{"formula": "rhombohedral V3CrN4", "sg": "R-3m, rhombohedral", "xc": "DFT (PBEsol)", "remark": "doubtful", "DOS within ~0.2 eV of EF [states/eV per atom]": 0.759, "maximum local spin moment [μB]": 2.058}
{"formula": "Sn6Si3C", "sg": "I-4m2", "case": "at 2 GPa", "xc": "DFT (LDA)", "remark": "doubtful", "DOS within ~0.2 eV of EF [states/eV per atom]": 0.190}
{"formula": "hexagonal PtCu6In", "sg": "P-6m2, hexagonal", "case": "under an applied pressure of 7.5 GPa", "xc": "DFT (PBEsol)", "DOS within ~0.2 eV of EF [states/eV per atom]": 0.333}
{"formula": "rhombohedral Na3AuS2", "sg": "R32, rhombohedral", "case": "with the lattice vectors of Ag3AuS2", "xc": "SG4", "harmonic mean of the directional hole effective masses [m₀]": 1.280}